Simulation summary

r²SCAN gives N-decorated O vacancy near the interface of amorphous SiO2 on amorphous InGaZnO4 (3.3 Å into the amorphous InGaZnO4 from interface 1) (remark: one site in one model; a metastable level in HSE06; the glass itself may hold the carrier; includes a wider rearrangement of the stack; its depth differs with its charge; the same calculation in HSE06 missed its lab check) a transition level above valence band of amorphous InGaZnO4 (+2/+1) of 0.35 eV and a transition level above valence band of amorphous InGaZnO4 (+1/0) of 1.41 eV.

HSE06 predicts that interstitial O atom in the vicinity of the a-Al2O3/a-InGaZnO4 interface (1.5 Å into the amorphous InGaZnO4 from interface 1, bonded to 1 O at charge +2, bonded to 1 Al + 1 Ga at charge -2) (remark: one site in one model; includes a wider rearrangement of the stack; the defect moves or rebonds away from this site; not converged with the cell's size; its depth differs with its charge; this method missed its lab check) has a transition level above valence band of amorphous InGaZnO4 (+1/-2) of 1.31 eV, a transition level below conduction band of amorphous InGaZnO4 (+1/-2) of 1.31 eV, a transition level above valence band of amorphous Al2O3 (+1/-2) of 0.91 eV and a transition level below conduction band of amorphous Al2O3 (+1/-2) of 4.53 eV.

HISS gives S-decorated O vacancy near the interface of amorphous HfO2 on amorphous InGaZnO4 (0.8 Å into the amorphous InGaZnO4 from interface 1) (remark: one site in one model; a metastable level in HSE06; includes a wider rearrangement of the stack; the same calculation in HSE06 missed its lab check) a transition level above valence band of amorphous InGaZnO4 (+3/+2) of 1.83 eV and a transition level above valence band of amorphous InGaZnO4 (+1/0) of 2.41 eV.